Computed values

Compound	Space group	System	Functional	Remark	Result	measured
Cu2GeO3	Cc	Ga-on-Ge substitution (GaGe)	the study of a defect (r²SCAN, along one configuration coordinate)	-	defect luminescence FWHM at room temperature 0.19 eV	-
InPr3O(110) slab	Pm-3m	-	DFT-r2SCAN	-	γ_surf 1.19 J m-2	-
Co5Fe	Cmmm	-	r²SCAN+rVV10	-	total magnetic moment per atom 1.97 μ_B/atom	-
YNiCu	Cmcm	-	DFT-r2SCAN	−2.24 eV on another face	CO adsorption energy (r2SCAN) -2.02 eV	-
Zr3HfN	Pmn21	-	DFT-r2SCAN	-	theoretical bandgap 0.00 eV	-
ordered Hf0.5Ti0.5N	R-3m	temperature: 1600	PET-MAD, by classical dynamics	-	mean αL (300–1600 K) from uMLIP molecular dynamics 9.3 ppm/K	-
ordered Cd0.875Zn0.125Te	F-43m	-	HSE06 with spin-orbit coupling	-	HSE06 band gap reduction due to spin-orbit coupling 0.30 eV	-
Al2SeO6	Pnnm	-	the study of doping limits (r²SCAN, against HSE06's band edges)	-	EF − EV at the p-type doping limit 0.64 eV	-
In3CuSb2Te2(201) slab	Cm	-	r²SCAN+rVV10	-	γ_surf 0.51 J m-2	-
K2ZnCl2F2	I4/mmm	-	r²SCAN+rVV10	-	shear modulus G 18 GPa; elastic modulus 48 GPa	-
TiCd3Hg8Te12(01-1) slab	P1	-	r²SCAN+rVV10	perhaps lowered by a distortion	γ_surf 0.34 J m-2	-
PdZr4Si	P4/mcc	-	DFT-r2SCAN	-	maximum local magnetic moment 0.12 μ_B; μ0M 0.00 T; Fermi-level spin polarization magnitude 0.00 %; energy by which FM order is favored over the best competing order -5 meV per magnetic atom	-
PtFe8(301) slab	I4/mmm	-	DFT-r2SCAN	-	work function 4.85 eV	-
Ag4CuIr3S8O32	P-1	-	DFT-r2SCAN	-	formation energy per atom -1.10 eV/atom	-
ε-tantalum(III) nitride	P-62m	-	DFT-r2SCAN	-	crystallographic density Dx 14.25 g/cm3; decomposition energy ΔEd (compound minus competing phases) -107 meV/atom; cohesive energy of the solid 7.69 eV/atom; total DOS at the Fermi energy 0.08 per eV per atom	density = 14.36 g/cm³ (hexagonal, theoretical (X-ray) density), cohesive energy = 7.8 eV per atom (hexagonal, atomization enthalpy at 298 K, thermochemical cycle)
Al2Si4O10(O2)	P-1	-	the RPA on parting layers (on PBEsol's orbitals, with r²SCAN+rVV10's spacing and relaxation)	-	RPA exfoliation energy 7.9 meV Å⁻²	-
Hf3SiN(010) slab	Cmcm	slab: large	RPBE	-	DFT (RPBE) adsorption energy for H* -0.885 eV	-
β-Ti2Se	-	-	DFT-r2SCAN	-	bulk elastic modulus 136 GPa	-
GaZrGe	Cmcm	-	DFT-r2SCAN	-	formation energy per atom -0.60 eV/atom	-
strontium chromate(VI)	P21/c	(021)-oriented surface, spin-paired calculation	DFT-r2SCAN	-	γ_surf 0.43 J m-2	-
L10 ZnPt	P4/mmm	neutral missing Zn atom (VZn)	r²SCAN with the RPA's correction	-	formation energy of a neutral Zn vacancy including the random phase approximation correction 2.17 eV	-
tetragonal lanthanum orthovanadate	I41/amd	-	r²SCAN+rVV10	-	crystallographic density Dx 4.67 g/cm3; decomposition energy ΔEd (compound minus competing phases) -165 meV/atom; cohesive energy of the solid 6.72 eV/atom	-
Ca6Si2O	P21/c	O interstitial (O_i)	the study of a defect (r²SCAN, against HSE06's band edges)	-	ΔHf of the defect at EF = E_VBM + Eg/2 in its most favorable growth limit -0.48 eV; ΔEf of the interstitial (EF at mid-gap, μ of the pure element) -7.05 eV	-
monoclinic manganese(II) metavanadate	-	-	r²SCAN+U	-	formation energy per atom -2.33 eV/atom	formation enthalpy = -477.9 kcal/mol (298 K, calorimetry)
Ni5Mn(131) slab	Cmmm	-	DFT-r2SCAN	-	ΔE_ads of undissociated H2 at the r²SCAN level -0.33 eV	-
marcasite ferrous disulfide(210) slab	Pnnm	spin-paired calculation	DFT-r2SCAN	-	γ_surf 1.51 J m-2	-
PdNa2F5	C2/m	-	r²SCAN+rVV10	-	volume 14.4 A^3/atom	-
NiHo2Sb4	P-4m2	-	r²SCAN+rVV10	-	crystal elongation from the Wulff construction 1; degree of flatness of the equilibrium particle shape 1.083; Wulff area fraction of the main facet family 30 %; weighted surface energy of the Wulff shape 1.09 J m-2; formation energy ΔEf for a 5 nm crystallite -0.643 eV/atom; sphericity of the Wulff shape 0.97	-
VScB4	P6/mmm	-	DFT-r2SCAN	-	volume 8.8 A^3/atom	-
Dy4AsTe3	Cmmm	-	r²SCAN+rVV10	-	shear modulus G 39 GPa; elastic modulus 100 GPa	-
ordered Hg0.25Cd0.75Te	I-42m	interstitial O atom (O_i)	r²SCAN+rVV10	-	binding energy Eb of one inserted O atom 0.18 eV; ΔV_rel(O_i) 10.2 Å3; change in total magnetic moment of the cell on adding one O atom 0.00 μ_B	-
BiHf2	I4/mmm	-	DFT-r2SCAN	-	shear modulus G 13 GPa; elastic modulus 37 GPa	-